Within r2SCAN+rVV10, La3Bi5O8I8 in Cmm2, No. 35 is found to have an E_form of -1.85 eV per atom.
Within r2SCAN+U, the (010) surface of MgNiSi2O6 in P21/c is found to have a surface energy of 1.18 J/m^2.
Ba4Mn4CrO4(SO4)7 in P3, No. 143 was studied in r2SCAN+U (remark: the magnetic order is undecided), where its net magnetization equals 0.00 μB/atom.
Within DFT (r2SCAN), a TiVSb4(2 0 -1) slab in P2/m, No. 10 is found to have a surface energy of 0.86 J/m^2.